First-principles data

## diffusion of the F interstitial or interstitialcy along the Σ3 (111)[1-10] symmetric tilt grain boundary in rock-salt TiN
DFT (PBEsol) results
remark: not checked against measurements
E_seg relative to the same defect in bulk TiN (negative = bound): -1.98 eV